With r2SCAN, we obtain for Al₂ZnLu₂Eu (space group I4/mmm, tetragonal) a mass density of 7.50 g cm⁻³, a decomposition energy ΔEd (compound minus competing phases) of 36 meV atom⁻¹, a cohesive energy (E_coh) of 3.61 eV per atom and a N(EF) of 0.59 per eV per atom. With PBE, we obtain for SnKF₅ (space group Cmcm, orthorhombic) a total magnetic moment per atom of 0.00 μB per atom. With r2SCAN, we obtain for Li₂Mn₂S₃O₁₂ (space group Fmm2, orthorhombic) (element: Li) an average Li binding energy of 4.30 eV per atom, an average potential vs. Li metal for complete Li removal of 4.30 V, a volume change upon lithium uptake relative to the lithium-free structure of 0.9 % and an average voltage for full Li extraction of 4.30 V. Calculations on CaH₅B (space group P3m1, trigonal) with r2SCAN yield a formation energy per atom of -0.42 eV per atom. Calculations on CuNi₄YP₃ (space group Cmcm, orthorhombic) with r2SCAN yield a mass density of 6.76 g cm⁻³, a decomposition energy ΔEd (compound minus competing phases) of 47 meV atom⁻¹, a cohesive energy (E_coh) of 4.82 eV per atom and a N(EF) of 0.43 per eV per atom. With r2SCAN, we obtain for Tc₂SrN₄ (space group Cmm2, orthorhombic) a total magnetic moment per atom of 0.00 μB per atom. Calculations on Y₃LaS₄ (space group I4/mmm, tetragonal) with r2SCAN yield an average volume per atom of 22.3 Å³ per atom. Calculations on EuLiCl₃ (space group R3c, rhombohedral) with r²SCAN+rVV10 yield a mass density of 3.76 g cm⁻³, a decomposition energy ΔEd (compound minus competing phases) of 61 meV atom⁻¹ and a cohesive energy (E_coh) of 4.08 eV per atom.